First-principles data

According to PBE, tetragonal MgCu2PbTe4 [I-4] has a DOS within ~0.2 eV of E_F of 0.430 states/eV per atom. According to GW (G0W0 from PBE), trigonal BAlN2 [P3m1] has a calculated lowest direct bandgap of 6.497 eV. At the PBEsol level, Ta3FeS6 [P6322] shows a calculated energy band gap of 0.00 eV. Experiment gives it a band gap of 0 eV (metallic, no gap). At the PET-OMat-S (machine-learned potential) level, a sheet of TiSnSe4 (+1.5% biaxial strain in its plane) shows an elastic strain energy of 3.716 meV atom⁻¹ and a mean in-plane 2D stress (positive = tensile) of 0.945 N/m.